First-principles data

CH2CHCH* dissociation to CHCHCH* + H* at the (100) surface of iridium; rev-vdW-DF2 (remark: this method missed its lab check); forward barrier E_a,fwd, referenced to the adsorbed reactant 0.08 eV
the reaction Ni(acac)2* → Ni(acac)* + acac* on Al/Ni-terminated NiAl(110) precovered with 4.9 C2H5 per nm², 1.64 nm² cell, acac: acetylacetonate; RPBE//rev-vdW-DF2 (remark: the layer rearranges into a higher form than its reference, and a lower one may exist; getting through the layer probably has a higher barrier; DFT didn't follow the whole path; the reactant is unbound in this method, so this means little); forward barrier E_a,fwd, referenced to the adsorbed reactant 2.53 eV